DFT results

Q: What does rev-vdW-DF2 give for SnReS$_2$Se$_2$ (P3m1)?
A: The density of states within about 0.2 eV of the Fermi level is 0.445 states/eV per atom, the spin polarisation near the Fermi level is 52.11 % and the largest spin moment on one atom is 0.829 μB.

Q: What does PW91 give for Ag2H (P-3m1)?
A: The density of states within about 0.2 eV of the Fermi level is 0.133 states/eV per atom.

Task: estimate the DFT-r2SCAN result for Co2AgCu2 (R-3m) (+2.4% biaxial strain in the (0001) plane).
Answer: density of states within about 0.2 eV of the Fermi level 0.548 states/eV per atom, spin polarisation near the Fermi level -51.59 %, largest spin moment on one atom 1.918 μB, energy relative to the unstrained cell 13.71 meV/atom and mean in-plane stress, positive in tension 6.886 GPa

Task: estimate the DFT-PBEsol result for HfZr$_2$NbN$_4$ (R3m) (under uniaxial strain of -1.5% in the [0001] direction).
Answer: density of states within about 0.2 eV of the Fermi level 0.357 states/eV per atom, energy relative to the unstrained cell 2.591 meV/atom and uniaxial stress, positive in tension -4.774 GPa

Q: What does DFT (LDA) give for a two-dimensional (2D) nanosheet of ordered SnSe$_{1.5}$Te$_{0.5}$ (keeping the W$_2$Se$_3$Te lattice)?
A: The density of states within about 0.2 eV of the Fermi level is 0.365 states/eV per atom.

Task: estimate the DFT-PBEsol result for W3GeSi5 (Cm).
Answer: density of states within about 0.2 eV of the Fermi level 0.103 states/eV per atom

Task: estimate the SCAN result for rock-salt SiC (Fm-3m).
Answer: density of states within about 0.2 eV of the Fermi level 0.102 states/eV per atom and energy relative to the P63mc structure 819.2 meV/atom

Task: estimate the SCAN result for ordered Sr$_{0.5}$Ca$_{0.5}$RuO$_3$ (I-42m).
Answer: density of states within about 0.2 eV of the Fermi level 0.838 states/eV per atom

Task: estimate the PW91 result for Ti$_2$Ga (P6$_3$/mmc) (under uniaxial strain of -1% in the [11-20] direction).
Answer: density of states within about 0.2 eV of the Fermi level 1.191 states/eV per atom

Q: What does r²SCAN+rVV10 give for AuIn2Sb2 (P-3m1) (at 2 GPa)?
A: The density of states within about 0.2 eV of the Fermi level is 0.514 states/eV per atom.

Task: estimate the DFT-PBEsol result for PtPdNi$_2$Ge$_4$ (Pm) (remark: doubtful: the average over energy may be far from the value at the Fermi level itself, and can even change the other way).
Answer: density of states within about 0.2 eV of the Fermi level 0.290 states/eV per atom

Task: estimate the MS2 result for NaFeAs (sodium iron arsenide) (P4/nmm) (+2.4% equibiaxial strain in (001)).
Answer: density of states within about 0.2 eV of the Fermi level 0.463 states/eV per atom

Q: What does r²SCAN+rVV10 give for TiReTe$_4$ (P-6m2) (pressure: 0.5 GPa)?
A: The density of states within about 0.2 eV of the Fermi level is 0.492 states/eV per atom, the spin polarisation near the Fermi level is 38.86 % and the largest spin moment on one atom is 0.827 μB.

Task: estimate the DFT (LDA) result for BaFe$_2$S$_4$ (I4/m) (under uniaxial strain of -1.5% in the [001] direction) (remark: doubtful: the average over energy may be far from the value at the Fermi level itself, and can even change the other way).
Answer: density of states within about 0.2 eV of the Fermi level 0.609 states/eV per atom

Q: What does PBE+D3 give for rhombohedral Ag₄AsBr (R3̄m)?
A: The density of states within about 0.2 eV of the Fermi level is 0.165 states/eV per atom.

Q: What does rev-vdW-DF2 give for TaMoS$_3$Se (P3m1) (+0.5% equibiaxial strain in (0001))?
A: The density of states within about 0.2 eV of the Fermi level is 0.445 states/eV per atom.

Q: What does vdW-DF give for WSbBr (P-6m2)?
A: The density of states within about 0.2 eV of the Fermi level is 0.749 states/eV per atom.

Task: estimate the optB88-vdW result for ordered PtS$_{0.5}$Se$_{1.5}$ (Cm) (+1.6% biaxial (100) strain at constant perpendicular cell length) (remark: doubtful).
Answer: density of states within about 0.2 eV of the Fermi level 0.201 states/eV per atom

Task: estimate the AM05 result for AgInSn$_2$ (C2/m).
Answer: density of states within about 0.2 eV of the Fermi level 0.408 states/eV per atom and mean Fermi velocity 10.94 10⁵ m/s

Q: What does TPSS give for antiperovskite Cr$_3$GaN (Pm-3m) (under uniaxial strain of +3% in the [111] direction)?
A: The density of states within about 0.2 eV of the Fermi level is 1.028 states/eV per atom.

Q: What does DFT (LDA) give for CaF2-type nickel disilicide (under uniaxial strain of +2% in the [111] direction)?
A: The density of states within about 0.2 eV of the Fermi level is 0.291 states/eV per atom, the mean Fermi velocity is 6.582 10⁵ m/s, the energy relative to the unstrained cell is 3.611 meV/atom and the uniaxial stress, positive in tension is 4.274 GPa.

Task: estimate the DFT-PBEsol result for ordered W$_{0.5}$Mo$_{0.5}$N (P3m1) (+3% equibiaxial strain in (10-10)) (remark: doubtful: the average over energy may be far from the value at the Fermi level itself, and can even change the other way).
Answer: density of states within about 0.2 eV of the Fermi level 0.667 states/eV per atom

Q: What does DFT-PBEsol give for Cu$_5$NiSn$_2$ (Amm2) (-2% equibiaxial strain in (010))?
A: The density of states within about 0.2 eV of the Fermi level is 0.388 states/eV per atom and the mean in-plane stress, positive in tension is -3.003 GPa.

Q: What does r²SCAN+rVV10 give for ordered Hf$_{0.5}$Ti$_{0.5}$Ge (Cmmm) (uniaxial [010] strain of +3%, laterally clamped)?
A: The density of states within about 0.2 eV of the Fermi level is 0.415 states/eV per atom.